Computed values

r2SCAN+rVV10 run on clean molybdenum (110) surface, reaction ZnEt2 → ZnEt* + Et* (ZnEt2 = diethylzinc) at a full inhibitor layer of (dimethylamino)trimethylsilane (bound by SiMe3(NMe2) → SiC5H14N* + ½ H2; 2.0 per nm²), less one molecule per cell,, A = 1.54 nm² per cell (remark: not checked against measurements) finished: reaction energy from the separated reactants to the adsorbed products = -2.91 eV